Task: estimate the PET-OMat-S (machine-learned potential) result for La₂Pt₈Cu₂AlGa₃ in Pm.
Answer: polycrystalline shear wave velocity 1.668 km s⁻¹ and θ_D from elastic constants 214.6 K

Q: What does DFT (PBEsol) give for Mg₃AuAg₂ in P4/mmm?
A: The average volume per atom is 17.5 Å3/atom.

Task: estimate the DFT (PBEsol) result for a neutral gallium vacancy (10-fold site) in V₅Ga₃ in Fmmm (32-atom cell).
Answer: electronic DOS in a window of about ±0.4 eV centered on the Fermi energy 0.776 states/eV per atom

Q: What does TM give for Hf₆NiPd₅Ga₆ in P3 (far pair)?
A: The electronic DOS in a window of about ±0.4 eV centered on the Fermi energy is 0.430 states/eV per atom.